| compound | space group | functional | remark | excess enthalpy over a mechanical mixture of Immm BaCa2F6 and Immm SrCa2F6 [meV atom⁻¹] |
|---|---|---|---|---|
| Ca4SrBaF12 | C2/m, no. 12 | HSE | doubtful: it includes the strain energy of another functional's geometry | 2.487 |